formula, space group, system, method, remark, result
aqueous complexation reaction [Y(H2O)8]³⁺ + HO2⁻ = [Y(HO2)(H2O)6]²⁺ + 2 H2O, -, "ligand, in any protonation state: peroxide", DLPNO-CCSD(T)/CBS//B3LYP-D4 plus ωB97M-V/SMD solvation with no outer waters, the same calculation in ωB97M-V/SMD missed its lab check; the method's mean absolute error on like measurements is 9.5 log units, log K for binding at 25 °C 16.1
"Si-N bond breaking by H2O (H2SO4-assisted, aqueous, Si3N4 cluster model Si(NHSiH3)2(OH)-NHSiH3)", -, "1 M pre-complexed etchant, +3 explicit H2O, associative route", r²SCAN-D4/SMD//B3LYP-D4, this method missed its lab check, "Gibbs energy change ΔG for forming the prereaction complex from the separated reactants at 25 °C 10.3 kJ/mol; ΔG_TS1 relative to the sum of the isolated reactants (Si–O bond making, T = 25 °C) 37.1 kJ/mol; relative Gibbs energy of intermediate 1 (adduct, 25 °C, separated reactants = 0) 21.8 kJ/mol; ΔG(separated reactants → TS2) at 25 °C (H transfer) 26.4 kJ/mol; ΔG(separated reactants → adduct Int2) at 25 °C 23.7 kJ/mol; free energy of the third transition state (2 hydrogen transfers) relative to the isolated reactants at 25 °C 25.2 kJ/mol"
"Ru(0001)-p(2×2)-O (θ = 1/4, hcp sites)", -, "surface Ru atom (bonded to O and 9 Ru, and to Cl of the adsorbate; 1.1 Å below the adsorbate-free surface's top heavy atom) beside intact adsorbed TiCl4, adsorbed at an areal density of 0.99/nm²", r²SCAN ΔSCF on r²SCAN+rVV10 geometries, "its lab check passed, but had no case like this; partly dissociated, with a bond stretched by over 18%; at best metastable, as a reacted form is lower; a bond of the surface opens", binding energy E_b of the ruthenium 3d5/2 level with respect to the Fermi energy after calibration to one experimental line 280.05 eV; Ru 3d5/2 binding energy shift relative to the substrate peak 0.05 eV; initial-state contribution to the Ru 3d5/2 core-level shift relative to the substrate peak 0.13 eV; final-state term of ΔE_B(Ru 3d5/2) relative to the substrate peak -0.08 eV
non-crystalline In–Ga–Zn oxide with [In]:[Ga]:[Zn] = 1:3:2, -, "O atom (bonded to 1 In and 2 Ga; 3.03 Å from the defect) at an O vacancy holding one H (charge -1; as H on metal; the missing O was bonded to 2 In and 1 Ga; nearest metals Ga at 1.8 Å, In at 1.8 Å, In at 2.0 Å, Ga at 3.2 Å and Ga at 3.2 Å)", HSE06 on r²SCAN geometries, "such values missed their lab check; a learned potential made the glass; it may ionize in a larger cell; metals trap two of the electrons, and in HSE06 such forms are almost never as stable as charge +1", ¹⁷O NMR quadrupolar coupling parameter C_Q 5.72 MHz
Cu, Fm-3m, "free-standing wire, 1.02 nm across and running along [110],, 18 atoms per unit cell, T = 300 K, transport along the wire axis", RPBE on rescaled r²SCAN geometries, not checked against measurements, ballistic conductance for a Fermi level shift of -0.2 eV 12.7 G₀; ballistic conductance for a Fermi level shift of -0.1 eV 11.5 G₀; ballistic conductance for a Fermi level shift of +0.1 eV 11.6 G₀; ballistic conductance for a Fermi level shift of +0.2 eV 11.6 G₀
beta-Si3N4, -, "Sn at the Si position, charge -2, atom: N with 2 Si at 1.68 Å and 1 Sn at 2.12 Å, 2.0 Å from the defect", r²SCAN, -, N Bader charge q (ground state) -2.15 e; defect-induced change in the Bader charge on nitrogen 0.16 e
a (001) superlattice of rutile TiO2 and SnO2, -, "2 and 2 cation planes in turn, stress-free, space group P-421m, the ideal rutile cell's axes a ≤ b", r²SCAN+rVV10, this method missed its lab check; undoped rutile TiO2 comes out much too soft, soft-mode frequency along the a axis 99 1/cm; soft-mode frequency along the b axis 99 1/cm; soft-mode frequency along the c axis 354 1/cm; ratio of the soft-mode dielectric strength to the ionic permittivity along a 0.60; fraction of the b-axis ionic permittivity due to the soft mode 0.60; fractional soft-mode contribution to ε_ion along c 0.54
3C-SiC, F-43m, "Pd on C's site, charge +2, no free-carrier scattering, 1e20 defects/cm³", r²SCAN + T-matrix and Boltzmann transport, this method missed its lab check on dopants that give free carriers, mean inverse phonon lifetime at 2 THz from the defect mass difference alone 0.94 ns⁻¹; mean inverse phonon lifetime at 3 THz from the defect mass difference alone 7.2 ns⁻¹; mean inverse phonon lifetime at 4 THz from the defect mass difference alone 48 ns⁻¹; mean inverse phonon lifetime at 6 THz from the defect mass difference alone 350 ns⁻¹; mean inverse phonon lifetime at 8 THz from the defect mass difference alone 89 ns⁻¹; mean inverse phonon lifetime at 12 THz from the defect mass difference alone 71 ns⁻¹
a-TiO2 with a surface OH coverage of 4.1 per nm², -, "reaction O-H* + Ru(cymene)(chd) → O-Ru(chd)(cymene·H)* (Ru(cymene)(chd) = (1,3-cyclohexadiene)(p-cymene)ruthenium), A = 1.46 nm², P = 10 Pa", transition-state theory on HSE06-D3(BJ)//r²SCAN+rVV10, "r2SCAN+rVV10 missed its lab check on sticking probabilities; a lower path may exist; one patch of a glass that a learned potential made; the product can fall back, so it assumes a further step that takes 1 s; with estimated vibrations", "base-10 logarithm of the per-site net rate in s⁻¹ at 150 °C, assuming no competing reactions -9.2; base-10 logarithm of the per-site net rate in s⁻¹ at 250 °C, assuming no competing reactions -8.3; base-10 logarithm of the per-site net rate in s⁻¹ at 350 °C, assuming no competing reactions -9.5; base-10 logarithm of the per-site net rate in s⁻¹ at 450 °C, assuming no competing reactions -10.5"
Ti(NH3)I3* → TiI3* + NH3* on N/Ti-terminated TiN(100), -, -, r²SCAN+rVV10//rev-vdW-DF2, the same calculation in rev-vdW-DF2 missed its lab check; the saddle has no imaginary mode on a rigid slab, "E_TS − E_IS, with the adsorbed reactant as initial state 0.46 eV"
interstitial hydrogen in amorphous indium gallium zinc oxide (In:Ga:Zn = 3:2:1), -, "+1 charge state, OH with O bonded to Ga (1.93 Å) and In×2 (2.33/2.60 Å), d(H···O) = 2.23 Å to the next O", r²SCAN, a learned potential made the glass; this method's wavenumbers just missed their lab check, O-H stretching vibration wavenumber without anharmonic correction 3623 1/cm; interatomic distance of the O–H bond 0.973 Å; Bader charge of H 0.59 e
H2O(a) + O(a) → 2 OH(a) step at the nickel (111) surface, -, -, harmonic transition-state theory on r²SCAN+rVV10//rev-vdW-DF2, the same calculation in rev-vdW-DF2 missed its lab check on barriers, "log₁₀(k_−1/s⁻¹), reverse step, per site with θ = 1 for each reacting adsorbate, T = 300 °C 6.2"
"HfO2 in the tetragonal P42/nmc structure with In replacing 6.25% of the cations, charge-balanced by vacancies on 1.56% of the O sites", -, "relaxed lattice parameters and positions (zero stress), one Hf30In2O63 SQS, no configurational averaging", r²SCAN+rVV10, "this method missed its lab check; the tetragonal cell is distorted, and is tetragonal only on average", total energy relative to the ferroelectric orthorhombic phase (Pca21) 49.8 meV per formula unit
S atom loss from gaseous MoO2S to form MoO2, -, -, PBE0-D3(BJ)//ωB97X-D3(BJ), not checked against measurements, BDE at 0 K 4.14 eV
Mo thermal ALD on Mo(110) with Mo(C6H6)(CO)3 as the precursor and (CH3)3CNH2 as the co-reactant, -, "doses: 10 Pa for 2 s then 100 Pa for 10 s, with 5 s purges", a mean-field microkinetic model on optB88-vdW//rev-vdW-DF2 (worse than guessing on published processes), "this model missed its lab check; the model has no sink for the precursor's carbon, so any that stays limits growth; unlimited, CVD-like growth from an endless supply of gas, with solid C favoured; the precursor alone deposits more if its residues can form a compound", net Mo gain per ALD cycle at a substrate temperature of 300 °C 0.20 atoms/nm²
gaseous Zr(OH)(OMe)3, -, -, PBE0-D3(BJ), -, "dipole moment 0.17 D; highest occupied molecular orbital eigenvalue, ε_HOMO -7.56 eV; computed E_LUMO − E_HOMO 7.26 eV; ZPE 355.4 kJ/mol; standard molar entropy S°_m(298 K) 518 J/(mol K); harmonic frequency of the mode with the highest IR intensity 1214 1/cm"
hydrogenated a-SiCN containing 39 atom % H (Si36N22C28H54 supercell), -, "reaction Si-C + H2S → Si-SH + H-C of one molecule with one Si-C bond, scissile bond of 1.92 Å chosen to give a low-energy transition structure, attacked Si center bearing 2 N and 2 C, departing C bearing 1 H and 3 Si, angled 93°, 102° and 146° from that bond", PBE0-D3(BJ) on r²SCAN+rVV10 geometries, the same calculation in r2SCAN+rVV10 missed its lab check on reaction energies; the glass is a bond-switching model, product-state energy with the free molecule plus empty glass as the zero of energy (negative = more stable) -0.73 eV
α-quartz SiO2, P3221, "interstitial N, net spin 1 μB at charge 0 and 0 μB at charge -1", HSE06, -, generalised configuration coordinate offset ΔQ between the 0 and -1 charge states 6.45 amu^½ Å; peak atomic displacement for the 0/-1 charge-state pair 0.47 Å
gas-phase reaction MoH2Cp2 → MoH2Cp + Cp, -, -, r²SCAN+rVV10//PBE0-D3(BJ), not checked against measurements; a ground state's spin is unsure, reaction enthalpy at 298 K 477.6 kJ/mol
MeNH2 adsorbed on bare NiAl(110), -, associative (non-dissociative) adsorption at 1.08 nm⁻², RPBE, -, shortest N_ads–Al_surf bond distance 2.15 Å
gas-phase reaction Si(OMe)3(StBu) → Si(OMe)3 + StBu, -, -, a collision-limit estimate on PBE0-D3(BJ), not checked against measurements, upper bound on log10(k∞/s⁻¹) at 200 °C -22.1; upper bound on log10(k∞/s⁻¹) at 300 °C -14.7; upper bound on log10(k∞/s⁻¹) at 400 °C -9.6
AlCu, C2/m, "Al-on-Cu antisite, Wyckoff multiplicity 2, site symmetry 2/m, β = 125°", PBEsol + dilute-defect thermodynamics with r²SCAN vibrations, not checked against measurements, "log10 c_eq (per lattice site) at 400 °C, stoichiometric composition -4.4; log10 of the equilibrium defect concentration per lattice site at 400 °C with 0.2 at.% excess Al -3.2; log10 of the equilibrium defect concentration per lattice site at 400 °C with 0.2 at.% excess Cu -5.3"
a-InGaZnO4 model prepared by cooling at 3 K/ps, -, "O atom (bonded to 3 Ga; 3.20 Å from the defect) at an O vacancy (charge 0; the missing O was bonded to 2 In and 1 Zn; nearest metals In at 1.8 Å, In at 1.9 Å, Zn at 2.0 Å, Ga at 3.0 Å and Zn at 3.4 Å)", LAK on r²SCAN geometries, such values missed their lab check; a learned potential made the glass, ¹⁷O NMR quadrupolar coupling parameter C_Q 5.68 MHz
"aqueous conversion of [Pb(C2H2N3)(H2O)3]⁺ (distorted seesaw, singlet, ligand bound by 1 ring N) to [Pb(C2H2N3)(H2O)4]⁺ (square pyramidal, singlet, ligand bound by 1 ring N)", -, "balanced by liquid water; ligand, in any protonation state: 1,2,4-triazole", PBE0-D3(BJ)/SMD//B3LYP-D4 with no outer waters, not checked against measurements, standard free energy change ΔG° at 25 °C 4.7 kJ/mol
monoclinic HfO2, -, "complex of Sn at the Hf position and an O vacancy defect, charge -1, spin 1/2, on the O site with 3 Hf at a mean 2.08 Å, about C1 symmetry, nucleus: Hf with 6 O at 2.03 to 2.19 Å, 3.4 Å from the atom with the most spin", PBEsol on HSE06 geometries, the isotropic part lacks core polarization, isotropic component of the ¹⁷⁷Hf hyperfine tensor 87.6 MHz; dipolar ¹⁷⁷Hf hyperfine coupling constant T (A∥ = a_iso + 2T) 6.02 MHz
gas-phase reaction Hf(CH3O)3Cp + cyclo[OSiH2OSiH2] → Hf(OSiH2OSiH2OCH3)(CH3O)2Cp, -, second reactant: a molecular model of a siloxane ring of two Si; surface modeled: silica, transition-state theory with Eckart tunneling on ωB97M-V//ωB97X-D3(BJ), "not checked against measurements; in ωB97M-V at 300 °C it's limited by collisions, so only an upper bound; overstated, as the saddle lies below the reactants", "log10 P_rxn (per collision, T = 100 °C, high-pressure limit) 0.0; log10 P_rxn (per collision, T = 200 °C, high-pressure limit) 0.0; log10 P_rxn (per collision, T = 300 °C, high-pressure limit) 0.0; log10 P_rxn (per collision, T = 400 °C, high-pressure limit) 0.0"
fully strained GaP on Si(001), -, Si atom (bonded to 3 Si at 2.33 to 2.35 Å and 1 Ga at 2.36 Å; 1.4 Å into the Si from the interface) in a stack, PBEsol ΔSCF on HSE06 geometries, atoms' shifts narrowly missed their lab check; one small model of the interface; the frozen core made Si's shifts 12% too large in test molecules, "ΔE_B(Si 2p) referenced to the average line position inside the silicon -0.20 eV; Si 2p binding energy shift without final-state screening, measured from the average line inside the silicon -0.21 eV; final-state contribution to the Si 2p core-level shift relative to the mean line inside the silicon 0.01 eV"
HfCp(NMe2)3 adsorbed on bare Rh(111), -, associative (non-dissociative) adsorption at 1.01 nm⁻², r²SCAN+rVV10, -, shortest N_ads–Rh_surf bond distance 2.14 Å; largest Hf-N bond length change upon adsorption 0.138 Å; largest Hf-C bond length change upon adsorption 0.121 Å; largest C-N bond length change upon adsorption 0.019 Å
gas-phase reaction BCl3(PH3) → BCl3 + PH3, -, -, r²SCAN-D4//PBE0-D3(BJ), this method missed its lab check, bond dissociation enthalpy at 298 K 26.5 kJ/mol
diamond cubic Si, -, "complex of substitutional C and substitutional Zn, q = -1, S = 1/2, approximate Cs symmetry", PBEsol on HSE06 geometries, -, N↑ − N↓ summed over all C atoms 0.01 electrons; N↑ − N↓ summed over all Si atoms 0.90 electrons; N↑ − N↓ summed over all Zn atoms 0.09 electrons
gaseous Ru(EtCp)2, -, name: bis(ethylcyclopentadienyl)ruthenium, B2GP-PLYP-D3(BJ)//ωB97X-D3(BJ), not checked against measurements, IP_ad 7.01 eV
wet-etch step in which H2SO4 in water breaks the Mo-O bond of the MoO3 cluster model MoO2(OH)-OMoO2OH, -, "reactants plus 3 explicit H2O, preformed etchant complex conc. 1 M, incoming group attaches to the metal first", ωB97M-V/C-PCM//B3LYP-D4, "this method missed its lab check; rough, as its top isn't a saddle; the metal has fewer neighbors than in many solids, so may react far more easily than its film; the metal may hold too few waters; ωB97M-V's barriers on metals are below measured ones; forms with a further bridge, which can be much lower, were left out", Gibbs free energy barrier at 25 °C (largest rise from the reactants or any preceding minimum) 73.0 kJ/mol; base-10 logarithm of the per-bond Eyring rate in s⁻¹ at 25 °C and a pre-associated etchant concentration of 1 mol L⁻¹ 0.0